Calculated properties

Q: What does r2SCAN-D4/SMD//B3LYP-D4 with 12 explicit outer waters give for the deprotonation of [Sn(C2O4)(H2O)2] to [Sn(C2O4)(OH)(H2O)]⁻ and H⁺ in aqueous solution (ligand, in any protonation state: oxalate) (remark: the same calculation in ωB97M-V/SMD missed its lab check; the method's mean absolute error on like measurements is 2.6 log units)?
A: The acidity constant pK_a at 25 °C is 0.7.

Task: estimate the transition-state theory on rev-vdW-DF2//r2SCAN+rVV10 result for the ligand transfer F* + SiHCl(CH3)2 → H* + SiFCl(CH3)2, which hands H to a top Mg atom (originally bonded to 5 F) on (110) MgF2 surface (1.58 nm² cell) (remark: r2SCAN+rVV10 missed its lab check on barriers; a lower path may exist; the barrier may be largely the molecule's release from another site; the products lie above the transition state).
Answer: log10 of the gas-surface reaction rate per open site in s⁻¹ at 1 Torr and 150 °C, gas phase as the initial state -8.9, log10 of the gas-surface reaction rate per open site in s⁻¹ at 1 Torr and 250 °C, gas phase as the initial state -7.1, log10 of the gas-surface reaction rate per open site in s⁻¹ at 1 Torr and 350 °C, gas phase as the initial state -5.9, log10 of the unimolecular rate constant in s⁻¹ at 150 °C, adsorbed state to transition state -6.5, log10 of the unimolecular rate constant in s⁻¹ at 250 °C, adsorbed state to transition state -3.0 and log10 of the unimolecular rate constant in s⁻¹ at 350 °C, adsorbed state to transition state -0.6

Q: What does DD-PBE0 on HSE06 geometries give for Cr_i-Zn_Si in Si (charge +1, spin 3/2, about C3v symmetry, nucleus: Si with 4 Si at 2.36 to 2.40 Å and 1 Cr at 2.87 Å, 2.87 Å from the atom with the most spin, mean of 3 alike) (remark: may be spin-contaminated)?
A: The site spin magnetisation (Voronoi-cell integration) is 0.026 electrons.

Q: What does LAK on r2SCAN geometries give for an In atom (bonded to 5 O; to 6 O without the defect; 2.62 Å from the defect) at interstitial H (charge +1; as a hydroxyl; nearest metals In at 2.6 Å, In at 2.6 Å, In at 2.6 Å, In at 2.8 Å and In at 3.2 Å) in indium gallium oxide (amorphous, 3 In per 1 Ga) (remark: such values missed their lab check, which had only other elements; a learned potential made the glass; includes a lasting rearrangement of the glass)?
A: The ¹¹⁵In NQCC (C_Q) is 187 MHz.

Task: estimate the DFT (r2SCAN) result for vacancy-mediated Re diffusion in RuTi in Pm-3m (on Ru's site, paired with a vacancy of Ru).
Answer: QTAIM charge of Re in the ground-state configuration -1.55 e, m_Re, lowest-energy state 0 Bohr magnetons, ΔV_rel (ground state) -2.4 Å3, shortest Re-Ti distance in the lowest-energy state 2.64 Å and shortest Re-Ru distance in the lowest-energy state 3.07 Å

Q: What does ωB97M-V/C-PCM//B3LYP-D4 give for the aqueous cleavage of the Si-H bond of Si-H on the dimer of a nine-atom cage cut from Si(100) and capped with H (a cluster model of silicon) by acid hydrolysis with H3O⁺ (3 further explicit waters, etchant at 1 mol/L, direct path with no adduct) (remark: this method missed its lab check; probably too high, as the hydronium must stay beside the bond)?
A: The Gibbs free energy of the reactant complex relative to the separated reactants at 25 °C is 42.9 kJ/mol, the ΔG‡ vs. separated reactants (Si–O formation, Si–H cleavage, H transfer, 25 °C) is 185.1 kJ/mol and the G_rel of the product complex (25 °C, reference: infinitely separated reactants) is 3.4 kJ/mol.

Q: What does rev-vdW-DF2 give for the reaction AlH3(N(CH3)3)* → AlH3* + N(CH3)3* on Ru(0001) precovered with 3.1 Me-amd per nm² (1.59 nm² cell, Me-amd: N,N'-dimethylacetamidinate) (remark: the barrier may be too high, as the path starts above the reactants' lowest state)?
A: The d(Al–N) at the transition state for the bond being cleaved is 2.53 Å, the magnitude of the TS imaginary frequency with the slab atoms held fixed is 43 1/cm, the net Bader charge of the adsorbate at the transition state is 0.37 e and the ZPE difference between transition state and initial state is -0.04 eV.

Q: What does hybrid DFT (HSE06) give for Cu_i-Zr_Si in low quartz (SiO2) (charge +2, spin 1/2, about C1 symmetry, nucleus: O with 2 Si at 1.68 Å and 1 Cu at 1.92 Å, 1.92 Å from the atom with the most spin)?
A: The isotropic hyperfine interaction with the oxygen-17 nucleus is -29.5 MHz, the axial component of the ¹⁷O hyperfine tensor, (A∥ − A_iso)/2 is -8.64 MHz, the CQ(¹⁷O) is 5.28 MHz, the η is 0.51, the site spin magnetisation (Voronoi-cell integration) is 0.043 electrons and the integrated s spin density inside the atomic PAW sphere is 0.004 electrons.

Q: What does DFT (r2SCAN) give for an O atom (bonded to 2 In and 2 Zn at 1.96 to 2.16 Å) in amorphous In-Zn oxide (In:Zn = 1:3) (defect-free, quenched sample 7) (remark: such values missed their lab check; a learned potential made the glass)?
A: The oxygen-17 quadrupolar coupling C_Q is 1.76 MHz and the quadrupole asymmetry parameter η is 0.70.

Q: What does HISS give for the Cl_O defect in a-Ga-Zn-O (Ga/Zn = 5/1) (mean over sites, Fermi level at the conduction band minimum, against ½Cl2 and ½O2) (remark: a learned potential made the glass; not checked against measurements)?
A: The energy required to form the defect in charge state +1 is 3.70 eV and the energy required to form the defect in charge state -1 is 3.08 eV.

Q: What does DFT (r2SCAN) give for vacancy-mediated Zn diffusion in V2AlC in P6_3/mmc (on Al's site, paired with a vacancy of Al)?
A: The m_Zn, lowest-energy state is 0 Bohr magnetons, the ΔV_rel (ground state) is -1.2 Å3, the shortest Zn-V distance in the lowest-energy state is 2.73 Å and the shortest Zn-Al distance in the lowest-energy state is 2.86 Å.

Q: What does CCSD(T)//ωB97X-D3(BJ) give for the gas-phase dissociative ionization e⁻ + ScCl2(SMe) → ScCl2 + SMe⁺ (rearranged) + 2 e⁻ (remark: not checked against measurements)?
A: The thermochemical threshold at 0 K is 11.90 eV.

Q: What does ωB97X-D3(BJ) give for the transition state of the gas-phase ligand metathesis of IrCl(CO)3 with Si2H6 yielding IrH(CO)3 and SiH3SiH2Cl (singlet path, step 2 of 2)?
A: The Si–Cl separation for the bond created by the reaction is 2.28 Å and the Si-Cl Mayer bond order (bond formed by the reaction) is 0.76.

Task: estimate the r2SCAN+rVV10 on rev-vdW-DF2 geometries result for an ordered monolayer of the carboxylic acid C5H10O2 (R-COOH → RCOO* + H*, R = butyl, H* on a surface anion) on adsorbate-free monoclinic ZrO2(001) surface (2.48 molecules per nm², 2 per cell) (remark: this kind of calculation missed its lab check; such changes were mostly too negative; the surface may rebuild to a lower form; includes a rearrangement of the surface).
Answer: change in work function after coating, taken as the vacuum-level step with band bending neglected -1.49 eV

Q: What does DFT (r2SCAN) give for an O atom (neighbours Ga at 1.86 Å (which has 5 O), In at 2.06 Å (6 O), In at 2.06 Å (3 O); 3.83 Å from the defect) at an O vacancy (charge +1; the missing O was bonded to 1 In and 2 Ga; nearest metals In at 2.1 Å, Ga at 2.2 Å, Ga at 2.4 Å, Ga at 2.8 Å and Ga at 2.8 Å) in indium gallium oxide (amorphous, 1 In per 5 Ga) (remark: a learned potential made the glass; this form is never the stable one in HSE06)?
A: The local s spin magnetization inside the PAW sphere is 0.008 electrons and the l = 1 projected spin population in the atom's PAW augmentation sphere is 0.057 electrons.

Q: What does rev-vdW-DF2 give for an ordered monolayer of the silanetriol C4H12O3Si (O-H* + R-Si(OH)3 → O-Si(OH)2R* + H2O, R = butyl) on hydroxylated m-HfO2 (001) facet with 7.6 bridging OH groups per nm² (3.79 molecules per nm², 1 per cell) (remark: this kind of calculation missed its lab check; such tilts were far too large; the silanes aren't cross-linked)?
A: The chain tilt with respect to the substrate normal is 48 °.